Computed values

Compound, Symmetry, System, Theory, Remark, Result
Si vacancy (V_Si) near the SiO2/4H-SiC(1-100) interface, -, "5.5 Å inside the 4H-SiC as measured from interface 1, site with 4 bonds to C", HSE, one site in one model, "net spin moment (charge state -4) 0.00 μB; shortest distance across the vacancy, C-C (charge state -4) 3.29 Å"
"bond-breaking step CH3CH2I* → CH3CHI* + H* on fluorine-precovered molybdenum (110), 10.7 F nm⁻²", -, A = 1.12 nm², RPBE//rev-vdW-DF2, "the layer rearranges into a higher form than its reference, and a lower one may exist; an adsorbed state may be short-lived; the layer has a lower arrangement that the search missed", reverse activation barrier from the separately adsorbed products 1.10 eV
formation of ScI2* and I* from ScI3* on the Al/Sc-terminated Al3Sc(111) slab with CH3CH(CH2)CH3 preadsorbed at a surface density of 3.4 nm⁻², -, A = 1.16 nm², rev-vdW-DF2, "the barrier may be too high, as the path starts above the reactants' lowest state; the saddle has no imaginary mode on a rigid slab; the layer rearranges into a higher form than its reference, and a lower one may exist", Sc-I distance in the transition state (breaking bond) 3.63 Å; net Bader charge on the adsorbate in the transition state -0.31 e; zero-point correction to the forward barrier -0.01 eV
fluorinated rutile GeO2(110) slab with a terminal F density of 5.6 nm⁻² and a bridging F density of 5.6 nm⁻², -, "etch step *GeF2 + *O + HF(g) + HF(g) → *GeF2-F + *O-H + HF(g) (HF splitting its H-F bond over GeF2 and O, with a second HF as the proton's relay), before the step the site Ge has bonds of 1.84, 1.84, 1.86 and 1.86 (to O) and 1.92 and 1.92 Å (to F), 1.07 nm² slab cell", r²SCAN+rVV10, sensitive to the slab's thickness, "highest occupied level of the slab (before the step, relative to vacuum) -9.76 eV; lowest unoccupied level of the slab (before the step, relative to vacuum) -7.01 eV; change in the cell's outward dipole (at the transition state, from the surface before the step) 0.05 e Å"
body-centered cubic tungsten, -, "vacancy-tantalum pair (V_W–Ta_W), lowest-energy structure on the migration pathway", GGA-PBEsol, this method missed its lab check, lowest principal value of the elastic dipole (positive if it expands the crystal) -7.9 eV; middle principal value of the elastic dipole (positive if it expands the crystal) -7.9 eV; highest principal value of the elastic dipole (positive if it expands the crystal) -7.8 eV
amorphous Ga-Zn oxide (Ga:Zn = 5:1), -, "O atom (bonded to 3 Ga; 3.29 Å from the defect) at an O vacancy holding one H (charge +1; as H on metal; the missing O was bonded to 3 Ga; nearest metals Ga at 1.6 Å, Ga at 1.9 Å, Ga at 2.3 Å, Ga at 3.2 Å and Ga at 3.6 Å)", HSE06 on r²SCAN geometries, such values missed their lab check; a learned potential made the glass; includes a lasting rearrangement of the glass, quadrupole coupling C_Q of ¹⁷O 5.49 MHz
MoF5(a) → MoF4(a) + F(a) on Si-terminated t-MoSi2(112) predosed to a coverage of 19.4 Mo atoms/nm², -, A = 1.24 nm², harmonic transition-state theory on optB88-vdW//rev-vdW-DF2, "the same calculation in rev-vdW-DF2 missed its lab check on clean surfaces' barriers; the surface itself rearranges; an adsorbed state may be short-lived; it may split as it lands; the barrier may be far too high, as the top wasn't joined to the reactant; no saddle, as the path falls straight to the products; may be too fast, as any rise to the separated fragments isn't counted; further bonds break past the saddle", log10 of the forward rate constant in s⁻¹ (200 °C) 8.0; log10 of the forward rate constant in s⁻¹ (300 °C) 9.0; log10 of the forward rate constant in s⁻¹ (400 °C) 9.6
Al(111) (clean surface), -, "ordered monolayer of the carboxylic acid C8H8O2 (R-COOH → RCOO* + ½ H2, R = benzyl), packing density 4.84 molecules/nm², 2 per supercell", r²SCAN+rVV10 on rev-vdW-DF2 geometries, this kind of calculation missed its lab check; such changes were mostly too negative; a thicker slab binds a little more weakly, change in work function on coating -1.60 eV
TeO2 with an amorphous structure, -, "reaction Te-O + HF → Te-F + H-O of one molecule with one Te-O bond, one site chosen for a low-lying TS, d(Te–O) = 1.89 Å, ∠Te–O–Te = 107°, 4 O on the attacked Te, 2 Te on the leaving O", r²SCAN on r²SCAN+rVV10 geometries, "barely checked against measurements; a learned potential made the glass; probably about 0.2 eV too low, to judge by coupled cluster on molecules; the highest of 3 saddles", transition-state energy (relative to the free gas and the empty glass) -0.07 eV; activation barrier (from the molecule's lowest state beside the bond) 0.56 eV
Rh(111) (clean surface), -, "ordered monolayer of the carboxylic acid C13H23F3O2 (R-COOH → RCOO* + ½ H2, R = 12,12,12-trifluorododecyl), packing density 4.6 molecules/nm², 2 per supercell", r²SCAN+rVV10 on rev-vdW-DF2 geometries, not checked against measurements, "reaction energy per molecule (from the uncoated surface and the gas, negative if favourable) -2.01 eV; work function of the uncoated surface 5.25 eV"
reaction Ir(Me-amd)(CO)2* → Ir(CO)2* + Me-amd* on Ir(111) precovered with 15.5 Zn per nm², -, "1.61 nm² cell, Me-amd: N,N'-dimethylacetamidinate", r²SCAN+rVV10//rev-vdW-DF2, the same calculation in rev-vdW-DF2 missed its lab check on clean surfaces' barriers; DFT didn't follow the whole path, "activation barrier from the adsorbed reactant 0.36 eV; energy of the transition state relative to the gas-phase reactant -1.41 eV; energy of the transition state less that on the clean surface, both relative to the gas 2.30 eV"
β-Ga2O3, C2/m, "Al on Ga's site next to Ca on Ga's site, charge +1, spin 1, on the Ga site with 6 O at a mean 2.00 Å and the Ga site with 6 O at a mean 2.00 Å, about C1 symmetry", PBEsol on HSE06 geometries, -, net spin on all the Al atoms -0.01 electrons; net spin on all the Ca atoms -0.01 electrons; net spin on all the Ga atoms -0.02 electrons; net spin on all the O atoms 2.03 electrons
amorphous Co50Ta50, -, "melt-quenched, begun with parallel moments, atoms at rest", r²SCAN + Kubo-Greenwood on PBEsol geometries, "the same calculation in PBEsol missed its lab check on glasses; some moments ended antiparallel, which may not be the lowest order; this functional tends to overestimate metals' moments; a learned potential made the glass", residual resistivity of one spin channel alone (spin parallel to the starting moments) 310 μΩ cm; residual resistivity of one spin channel alone (spin antiparallel to the starting moments) 340 μΩ cm
"amorphous multicomponent oxide with In, Ga and Zn cations in a mole ratio of 4:1:1", -, "In atom (bonded to 5 O; 3.90 Å from the defect) at an O vacancy with one H 3.6 Å away (charge -1; as H on metal; the missing O was bonded to 2 In, 1 Ga and 1 Zn; the metals nearest to the vacant site are Zn at 1.8 Å, In at 1.8 Å, Zn at 2.5 Å, In at 2.7 Å and In at 3.5 Å)", HSE06 on r²SCAN geometries, "such values missed their lab check, which had only other elements; a learned potential made the glass; it may ionize in a larger cell; metals trap two of the electrons, and in HSE06 such forms are almost never as stable as charge +1", quadrupole coupling C_Q of ¹¹⁵In -235 MHz
GaAlSb2, P-4m2, "Cu on Ga's site, an ordered alloy", DD-RSH-CAM, this method missed its lab check, highest stable charge 0.00 e; lowest stable charge -2 e
alpha-gallium nitride, -, "nitrogen-boron pair (N_i–B_Ga), charge -1, Cs symmetry, atom: the defect's N, with 1 B, 1 N and 1 Ga as neighbours", r²SCAN, -, "single-atom (Einstein) wavenumber (stiffest axis, with all other atoms held) 1001 cm-1; single-atom (Einstein) wavenumber (middle axis, with all other atoms held) 724 cm-1; single-atom (Einstein) wavenumber (softest axis, with all other atoms held) 266 cm-1"
α-cristobalite SiO2(101) with 4.9 Cl per nm², -, "Al atom (in C2H6Al; bonded to 2 C, and to Cl of the surface) of reacted AlMe3 (split into C2H6AlCl (with Cl from the slab, with no bond to the surface) and CH3 (on Si)), coverage 0.61 per nm²", r²SCAN ΔSCF on r²SCAN+rVV10 geometries, not checked against measurements; other products may be lower, core-level Al 2p3/2 binding-energy shift (relative to Al bonded to 3 C in gaseous AlMe3) 0.03 eV; initial-state part of the Al 2p3/2 shift (relative to Al bonded to 3 C in gaseous AlMe3) 0.91 eV; final-state (screening) part of the Al 2p3/2 shift (relative to Al bonded to 3 C in gaseous AlMe3) -0.88 eV
β-Si3N4, P63/m, "P on Si's site next to interstitial O, net spin 1 μB at charge -2 and 0 μB at charge -3, in a metastable form at charge -2", HSE, "it has rearranged away from the named sites; one charge is never the lowest (negative U); from an extrapolated curve; such barriers missed their lab check, and real ones can be far lower", classical capture barrier from the configuration-coordinate curves (hole capture at charge -3) 1.27 eV
"amorphous multicomponent oxide with In, Ga and Zn cations in a mole ratio of 5:1:6", -, "O atom (neighbours Zn at 1.95 Å (which has 4 O), Zn at 2.07 Å (3 O), In at 2.24 Å (5 O), In at 2.30 Å (6 O); 2.66 Å from the defect) at an O vacancy with one H 2.7 Å away (charge 0; as H on metal; the missing O was bonded to 1 In and 3 Zn; the metals nearest to the vacant site are Zn at 1.9 Å, Zn at 2.0 Å, In at 2.2 Å, Zn at 2.2 Å and Zn at 3.1 Å)", HSE06 on r²SCAN geometries, a learned potential made the glass; it may ionize in a larger cell; this form is never the stable one in HSE06, net s spin on the atom (in its PAW sphere) 0.005 electrons; net p spin on the atom (in its PAW sphere) 0.025 electrons
"layered hexagonal phase of AlN containing beryllium at 8.33% and titanium at 8.33% of the cation sites, constrained to stay flat", -, "σ = 0, single SQS configuration, Al40Be4Ti4N48", DFT-LDA, not checked against measurements, lattice constant a 3.258 Å; lattice constant c 4.140 Å
"thermal ALD of Cu on Cu(111) from [CuCl]3, then HCOOH", -, "doses: 10 Pa for 2 s then 100 Pa for 10 s, with 5 s purges", a mean-field microkinetic model on RPBE//rev-vdW-DF2 (worse than guessing on published processes), "this model missed its lab check; growth may be false or begin too cold, as the functionals may put it too far downhill; no growth of Cu", net Cu growth per cycle (100 °C) 0.00 atoms/nm²; net Cu growth per cycle (200 °C) 0.00 atoms/nm²; net Cu growth per cycle (300 °C) 0.016 atoms/nm²; net Cu growth per cycle (400 °C) 0.015 atoms/nm²
single W atom adsorbed on Hf(0001), -, -, transition-state theory on RPBE with PBEsol's prefactor, "the same calculation in r2SCAN+rVV10 missed its lab check on barriers; the program warned about an electronic state; functionals disagree on its spin; the slab's magnetism may be an artefact; the prefactor is assumed, and may be tenfold off", rate per path of exchange with a surface atom (25 °C) 7.5e-07 s⁻¹; rate per path of exchange with a surface atom (100 °C) 0.0037 s⁻¹; rate per path of exchange with a surface atom (250 °C) 61 s⁻¹; rate per path of exchange with a surface atom (400 °C) 13000 s⁻¹
m-zirconia, -, "niobium-calcium pair (Nb_Zr–Ca_Zr), energetically preferred configuration in each charge state", r²SCAN, not checked against measurements, "lowest principal value of the elastic dipole (positive if it expands the crystal) (charge -1, Fermi level at the valence band top) 1.9 eV; middle principal value of the elastic dipole (positive if it expands the crystal) (charge -1, Fermi level at the valence band top) 2.3 eV; highest principal value of the elastic dipole (positive if it expands the crystal) (charge -1, Fermi level at the valence band top) 8.4 eV"
one Ca atom on suspended single-layer 1H-WS2 with a pair of neighbouring V_S in the upper face, -, at the saddle point for penetration through the sheet, r²SCAN+rVV10, -, height above the sheet's mid-plane -0.15 Å; Bader charge of Ca 1.21 e; Hirshfeld moment of Ca 0.01 μB; net spin moment 0.0 μB; shortest Ca-S distance 2.55 Å; shortest Ca-W distance 2.61 Å
"Si(CH3)(OH)2-NHSiH3 + NH4⁺/F⁻ (aqueous Si–N cleavage, SiCN cluster model)", -, "with 3 extra water molecules treated explicitly, 1 mol L⁻¹ preassembled etchant, via an associative pathway", ωB97M-V/SMD//B3LYP-D4, this method missed its lab check, electronic energy of the reactant complex relative to the separated reactants -55.1 kJ/mol; electronic energy of the first transition state relative to the separated reactants (Si-F forms) -20.6 kJ/mol; electronic energy of the first intermediate relative to the separated reactants (adduct) -34.2 kJ/mol; electronic energy of the second transition state relative to the separated reactants (H transfer) -5.2 kJ/mol; electronic energy of the second intermediate relative to the separated reactants (adduct) -41.9 kJ/mol; electronic energy of the third transition state relative to the separated reactants (Si-N breaks) -34.0 kJ/mol
"fluorinated monoclinic HfO2(-111), with 18.3 F per nm²", -, "surface F atom (bonded to Hf, and to Zr of the adsorbate; 0.6 Å below the adsorbate-free surface's top heavy atom) beside intact adsorbed ZrCl4, coverage 0.76 per nm²", r²SCAN on r²SCAN+rVV10 geometries, "the surface is metastable, as it has a lower form; partly dissociated, with a bond stretched by over 18%", "Bader charge of F (ground state) -0.73 e; Bader charge of F (with the core hole, counting its charge) -0.01 e"
wurtzite AlN, P63mc, "Li on Al's site next to Sc on Al's site, charge -2, atom: Li with 4 N at 2.00 to 2.06 Å, part of the defect", HSE06 ΔSCF on r²SCAN geometries, "such values missed their lab check, which had only other elements", core-level Li 1s binding-energy shift (relative to Li on Al's site at charge -2) 0.06 eV
volume diffusion of tantalum in ruthenium, -, -, r²SCAN, this method missed its lab check, migration barrier of the pair of substitutional Ta and a vacancy on Ru sites 2.37 eV
ligand-exchange pathway from TaH3F2 + AlH3 to TaH4F + AlH2F in the gas phase, -, -, CCSD(T)//ωB97X-D3(BJ), not checked against measurements, reaction enthalpy at 298 K 45.4 kJ/mol
clean InP(110), -, "surface In atom (bonded to 3 P, and to In of the adsorbate; level with the adsorbate-free surface's top heavy atom) beside reacted InMe3 (split into C2H6In (on In and P) and CH3 (on P)), areal coverage of 0.68 per square nanometer", HSE06 ΔSCF on r²SCAN+rVV10 geometries, "its lab check passed, but had no case like this; other products may be lower", core-level In 3d5/2 binding-energy shift (relative to the substrate's own line) -0.54 eV
2H-WS2, P63/mmc, "N on S's site next to Nb on W's site, 2H polytype, at the measured lattice, charge 0, atom: W with 1 N at 2.00 Å and 5 S at 2.40 to 2.43 Å, 2.0 Å from the defect", PBEsol ΔSCF on r²SCAN geometries, "such values missed their lab check, which had only other elements", core-level W 4f binding-energy shift (relative to the perfect crystal) -0.16 eV
amorphous In-Ga oxide (In:Ga = 2:1), -, "Ga atom (bonded to 6 O; 3.73 Å from the defect) at an O vacancy (charge +2; the missing O was bonded to 4 In; nearest metals In at 2.2 Å, In at 2.4 Å, In at 2.6 Å, In at 2.7 Å and In at 3.5 Å)", r²SCAN, "not checked against measurements; a learned potential made the glass; without the cell's charged background, about 0.2 eV higher per unit of positive charge; with the core hole its sign may differ", initial-state Ga 1s binding-energy shift (relative to its element's mean in the defect-free film) -0.12 eV; initial-state Ga 1s binding-energy shift (relative to the same atom without the defect) 0.18 eV